Simulation summary

DFT-PBEsol gives beta′-CuZn(110) (8.2 Å film) a density of electronic states g(E) within roughly 0.2 eV on either side of the Fermi level of 0.296 states/eV per atom.

DFT-PBE predicts that NaCr2S4(110) (P2/m, #10) (14.9 Å film) has a density of electronic states g(E) within roughly 0.2 eV on either side of the Fermi level of 0.457 states/eV per atom, a spin polarization near the Fermi level of 99.99 % and a largest single-site spin moment (m_max) of 2.566 μB.

WC gives BaMgSi(100) (P4/nmm, #129) (11.5 Å film) a density of electronic states g(E) within roughly 0.2 eV on either side of the Fermi level of 0.299 states/eV per atom.

DFT-PBE gives the (001) surface of Mo (Im-3m) (7.9 Å film) a density of electronic states g(E) within roughly 0.2 eV on either side of the Fermi level of 1.434 states/eV per atom.

DFT-PBEsol predicts that the (110) surface of InSn (P4/mmm) (7.0 Å film) has a density of electronic states g(E) within roughly 0.2 eV on either side of the Fermi level of 0.467 states/eV per atom.

DFT-PBEsol gives beta-tin silicon(001) (8.6 Å film) (remark: doubtful) a density of electronic states g(E) within roughly 0.2 eV on either side of the Fermi level of 0.523 states/eV per atom.

DFT-PBEsol gives the (11-20) surface of NbWC (P3m1) (6.2 Å film) a density of electronic states g(E) within roughly 0.2 eV on either side of the Fermi level of 0.823 states/eV per atom.

DFT-PBEsol predicts that fcc lanthanum(110) (Fm-3m, #225) (10.9 Å film) has a density of electronic states g(E) within roughly 0.2 eV on either side of the Fermi level of 1.524 states/eV per atom.

DFT-PBE gives BaCuNiAs2(100) (I-4m2, #119) (4.2 Å film) a density of electronic states g(E) within roughly 0.2 eV on either side of the Fermi level of 0.590 states/eV per atom.

DFT-PBE predicts that Ge2SiC(11-20) (P3m1, #156) (5.4 Å film) has a density of electronic states g(E) within roughly 0.2 eV on either side of the Fermi level of 0.597 states/eV per atom.

DFT-PBEsol gives HfMoSi(100) (Pnma, #62) (13.8 Å film) a density of electronic states g(E) within roughly 0.2 eV on either side of the Fermi level of 0.549 states/eV per atom.

DFT-PBE predicts that the (11-20) surface of CoAg (P-6m2) (6.7 Å film) has a density of electronic states g(E) within roughly 0.2 eV on either side of the Fermi level of 1.132 states/eV per atom, a spin polarization near the Fermi level of -75.53 % and a largest single-site spin moment (m_max) of 1.820 μB.

DFT-PBE gives anti-NiAs-type niobium mononitride(10-10) (7.7 Å film) a density of electronic states g(E) within roughly 0.2 eV on either side of the Fermi level of 0.474 states/eV per atom.

DFT-PBEsol gives Pt2Mo-type VNi2(001) (Immm, #71) (11.3 Å film) a density of electronic states g(E) within roughly 0.2 eV on either side of the Fermi level of 1.216 states/eV per atom.

AM05 predicts that Au2Ni3Sn2 (C2/m, #12) has a density of electronic states g(E) within roughly 0.2 eV on either side of the Fermi level of 0.685 states/eV per atom.

DFT (LDA) predicts that a sheet of CuAlPBr (R3m) (1 layer) has a density of electronic states g(E) within roughly 0.2 eV on either side of the Fermi level of 0.496 states/eV per atom.

DFT-PBE predicts that the (11-20) surface of Tl2VCS (P-6m2) (6.9 Å film) (remark: doubtful) has a density of electronic states g(E) within roughly 0.2 eV on either side of the Fermi level of 0.466 states/eV per atom and a spin polarization near the Fermi level of 57.66 %.

DFT-PBEsol predicts that Pd2GeSi(100) (Pmn21, #31) (3.5 Å film) has a density of electronic states g(E) within roughly 0.2 eV on either side of the Fermi level of 0.439 states/eV per atom.

DFT (r2SCAN) gives GeSb2Se2Te2 (R-3m, #166) a density of electronic states g(E) within roughly 0.2 eV on either side of the Fermi level of 0.104 states/eV per atom.

DFT-PBE predicts that the (100) surface of Nb3Ga2 (P4/mbm) (10.4 Å film) has a density of electronic states g(E) within roughly 0.2 eV on either side of the Fermi level of 0.774 states/eV per atom.

Experiment gives Fe0.5Ni0.5 (alloy, Fm-3m) an ordered moment of 2.54 μB (single crystal, for Fe, 300 K, disordered, neutron scattering). DFT-PBE predicts that L10 NiFe has a density of electronic states g(E) within roughly 0.2 eV on either side of the Fermi level of 0.623 states/eV per atom, a Fermi velocity averaged over the Fermi surface of 4.675 10⁵ m/s, a spin polarization near the Fermi level of -29.81 % and a largest single-site spin moment (m_max) of 2.567 μB.

DFT (r2SCAN) gives RuNi(10-10) (R-3m, #166) (6.0 Å film) a density of electronic states g(E) within roughly 0.2 eV on either side of the Fermi level of 1.613 states/eV per atom.

DFT-PBE gives the (100) surface of NbW3C4 (Imm2) (7.4 Å film) a density of electronic states g(E) within roughly 0.2 eV on either side of the Fermi level of 0.573 states/eV per atom.

DFT-PBEsol gives HfTiN2 (Pmmn, #59) a density of electronic states g(E) within roughly 0.2 eV on either side of the Fermi level of 0.355 states/eV per atom.

DFT (LDA) predicts that FePt2Hg (P4/mmm) has a density of electronic states g(E) within roughly 0.2 eV on either side of the Fermi level of 0.641 states/eV per atom, a Fermi velocity averaged over the Fermi surface of 4.520 10⁵ m/s, a spin polarization near the Fermi level of -51.11 % and a largest single-site spin moment (m_max) of 3.065 μB.

r2SCAN+SOC predicts that Li4MgHg2Ge (R3m, #160) has a density of electronic states g(E) within roughly 0.2 eV on either side of the Fermi level of 0.228 states/eV per atom.

revPBE+SOC predicts that TaVC2 (P4/mmm, #123) has a density of electronic states g(E) within roughly 0.2 eV on either side of the Fermi level of 0.501 states/eV per atom and a Fermi velocity averaged over the Fermi surface of 5.178 10⁵ m/s.

DFT (r2SCAN) gives the (100) surface of TiNiGe2 (Pmn21) (5.8 Å film) a density of electronic states g(E) within roughly 0.2 eV on either side of the Fermi level of 0.732 states/eV per atom.

PW91 gives vanadium-gallium(010) (Cmmm, #65) (6.2 Å film) a density of electronic states g(E) within roughly 0.2 eV on either side of the Fermi level of 1.226 states/eV per atom.

DFT (LDA) gives the (11-20) surface of TiClF (P63/mmc) (4.0 Å film) a density of electronic states g(E) within roughly 0.2 eV on either side of the Fermi level of 1.335 states/eV per atom, a spin polarization near the Fermi level of 74.76 % and a largest single-site spin moment (m_max) of 0.736 μB.

DFT-PBEsol predicts that the (111) surface of L12 LaTl3 (Pm-3m) (11.1 Å film) has a density of electronic states g(E) within roughly 0.2 eV on either side of the Fermi level of 0.712 states/eV per atom.

DFT (r2SCAN) predicts that the (100) surface of HfTiGe2Si2 (C2) (4.4 Å film) has a density of electronic states g(E) within roughly 0.2 eV on either side of the Fermi level of 0.586 states/eV per atom.